First-principles data

## 180° domain wall on (100) in polar orthorhombic (Pca21) HfO₂, with the tetragonal pattern reversed and the polar layers in register, at -2% biaxial strain across the polar axis
DFT-PBEsol results
remark: not checked against measurements
domain-wall energy: 175.8 mJ/m²
energy barrier for rigid translation of the entire wall by one step, O crossing the cation plane: 49.2 mJ/m²
ΔP across the domain wall (oxygen crossing the cation plane): 133.5 μC cm⁻²

## 180° domain wall on (100) in polar orthorhombic (Pca21) ZrO₂, tetragonal-like pattern retained with a half-cell shift of the polar layers, biaxial strain of +1% normal to the polar axis
HSE06 on r2SCAN+rVV10 geometries results
remark: not checked against measurements
domain-wall energy: 216.2 mJ/m²

## 180° polarization domain wall on (101̄0) in wurtzite-structure LiI, m-plane IDB*, -3% basal-plane biaxial strain
LDA on r2SCAN+rVV10 geometries results
remark: not checked against measurements
domain-wall energy: 38.1 mJ/m²
domain-wall migration barrier per unit area: 96.7 mJ/m²

## 180° domain wall on (010) in polar orthorhombic (Pca21) Hf₀.₅Zr₀.₅O₂, with the tetragonal pattern reversed and the polar layers in register, which is locally Pbca, cations ordered in planes that alternate along c, at -1% biaxial strain across the polar axis
DFT-r2SCAN results
remark: not checked against measurements
domain-wall energy: -40.4 mJ/m²
energy barrier for rigid translation of the entire wall by one step, O crossing the cation plane: 203.9 mJ/m²
ΔP across the domain wall (oxygen crossing the cation plane): 135.1 μC cm⁻²